DFT results

At the r2SCAN level, fluorite CoSi₂ Σ5 (310)[001] symmetric tilt grain boundary with Ti replacing Co (solute concentration per unit boundary area: 1.12 nm⁻²) (remark: a lower structure may exist; a lower, rearranged form isn't counted) shows a closest Ti-Si approach of 2.51 Å, a closest Ti-Co approach of 2.66 Å, a Bader charge q_B of the Ti impurity of 1.32 e and a dilation normal to the GB plane relative to the clean GB of 0.01 Å.